1. IrBaLi [P4/nmm], (101) face: r2SCAN+rVV10 work function 2.69 eV
2. ZnNi2Mg3Ac3 [P-62m], (10-10) face, no spin: r2SCAN work function 2.59 eV
3. CaYPt2 [Fm-3m], (110) surface: r2SCAN work function 3.01 eV
4. GaHf2Sb3 [P-4m2], (001) face: PBE work function 4.64 eV
5. antiperovskite InLa3O [Pm-3m], (111) face: r2SCAN+rVV10 work function 3.26 eV
6. Sr [Fm-3m], (110) face, another cut: r2SCAN work function 2.63 eV; vs experiment: Sr (Fm-3m): work function = 2.7 eV (photoelectric)
7. PtDyP [P-6m2], (11-22) face: r2SCAN work function 3.86 eV
8. La3Li4Ge4 [Immm], (110) face: PBE work function 2.62 eV
9. BaLaRh2Si2 [Pmma], (011) surface: r2SCAN+rVV10 work function 1.95 eV
10. CuReHf2 [Fm-3m], (111) face: r2SCAN+rVV10 work function 3.69 eV
11. Rh11La4Ba2 [P-3m1], (0001) face: PBE work function 1.73 eV
12. L10 AuAg, (101) face: r2SCAN work function 4.75 eV